First-principles data

crystal, system, theory, remark, solution energy (taking up rock-salt SrO and giving off hexagonal La2O3) [eV per Sr], dopant-induced shift in the vacuum-level step ΔE_vac (dopant side minus far side) [eV]
"free-standing (0001) film of hexagonal La2O3, space group P-3m1, 6 cation layers thick", "indexed on a 3.9 × 3.9 × 6.1 Å cell, 2×2 cell, bare, doped with 2 Sr for La and 1 O vacancy per 53 Å² cell, dopants in the second cation layer", r²SCAN on r²SCAN+rVV10 geometries, not checked against measurements, 0.634, 0.18